| formula | space group | theory | polycrystalline shear wave velocity [km s⁻¹] | Debye temperature from elastic constants [K] |
|---|---|---|---|---|
| orthorhombic Zn₆SeSTe₄ | C222 | Stillinger-Weber (force field) | 2.284 | 257.2 |
| tetragonal ordered Sn₀.₅Si₀.₅C | P4̄m2 | DFT-LDA | 4.753 | 671.3 |
| cubic ordered Si₀.₇₅Ge₀.₂₅C | P4̄3m | r2SCAN meta-GGA | 6.945 | 1031 |
| TaNb2W3C5 | Cm | PET-MAD-S 1.6 (machine-learned potential) | 3.257 | 480.6 |
| CoRh2Al3 | P-3m1 | SevenNet-0 (machine-learned potential) | 2.317 | 331.9 |
| Sc2InGaO6 | R3 | MACE-MPA-0+D3(BJ) (machine-learned potential) | 3.714 | 547.2 |
| rhombohedral ordered Al₀.₅In₁.₅O₃ | R3 | DFT (PBE) | 3.339 | 485.9 |
| monoclinic TiGe₂O₆ | C2 | DFT-LDA | 2.019 | 277.4 |